Computed values

the aqueous equilibrium [WO2(OH)2(H2O)2] + C2H2O4 ⇌ [WO(C2O4)(OH)2(H2O)] + 2 H2O, ligand, in any protonation state: oxalate / ωB97M-V/SMD//B3LYP-D4 with no outer waters (remark: not checked against measurements, and ωB97M-V/SMD's mean absolute error on binding constants is 8.1 log units) / common logarithm of the reaction equilibrium constant at 25 °C 4.8 / standard Gibbs energy of reaction (ΔrG°) at 25 °C -27.1 kJ mol⁻¹
aqueous ligand substitution [Zr(OH)4(H2O)2] + NH3 → [Zr(NH3)(OH)4(H2O)] + H2O / ωB97M-V/SMD//B3LYP-D4 with 12 explicit outer waters (remark: not checked against measurements, and ωB97M-V/SMD's mean absolute error on binding constants is 1.8 log units) / common logarithm of the reaction equilibrium constant at 25 °C 2.1 / standard Gibbs energy of reaction (ΔrG°) at 25 °C -11.7 kJ mol⁻¹